DFT results

compound; space group; functional; Au 5d electron count per atom (filled states); normalized first moment of the occupied Au 5d projected density of states about the VBM [eV]; Cl 3p electron count per atom (filled states); normalized first moment of the occupied Cl 3p projected density of states about the VBM [eV]
AuCl2 (gold(I,III) chloride); P-1; r²SCAN+rVV10; 9.3; -3.24; 5.3; -2.92